Simulation summary

Formula	Case	Method	Internuclear distance of the scissile Ge–O bond to the leaving group [angstrom]	abs(ν_imag) [cm^-1]	Ge-O distance (forming bond) [angstrom]	∠(incoming group···central atom–leaving group) [deg]
third transition state in the aqueous cleavage of the Ge-O bond of GeF3-OSi(OH)3 (a cluster model of a silicate of Ge) by H3PO4	3 further explicit waters, etchant at 1 mol/L, associative path; at this point: Ge-O forms	B3LYP-D4/C-PCM	1.787	70	3.076	77